DFT results

We ran PBE0 on the (F(O)–N(O)) defect complex in theta-aluminium oxide and found that its complex binding energy (positive means attraction) for F(O)⁺ + N(O)⁺ ⇌ (F(O)-N(O))²⁺ is -0.48 eV, its complex binding energy (positive means attraction) for F(O)⁺ + N(O)⁰ ⇌ (F(O)-N(O))⁺ is 0.06 eV, its complex binding energy (positive means attraction) for F(O)⁺ + N(O)⁻ ⇌ (F(O)-N(O))⁰ is 0.88 eV and its complex binding energy (positive means attraction) for F(O)⁻ + N(O)⁻ ⇌ (F(O)-N(O))²⁻ is 0.11 eV. When Mo vacancy in Sr2MgMoO6 (I4/m) (in the growth that favours it most) is calculated with r2SCAN with HSE06 band edges (remark: further charges may be stable), the formation energy in the -2 charge state with the Fermi level at the valence band maximum is 11.40 eV, the formation energy in the -3 charge state with the Fermi level at the valence band maximum is 14.12 eV, the formation energy in the -4 charge state with the Fermi level at the valence band maximum is 16.93 eV, the formation energy in the -5 charge state with the Fermi level at the valence band maximum is 19.32 eV and the formation energy in the -6 charge state with the Fermi level at the valence band maximum is 21.87 eV.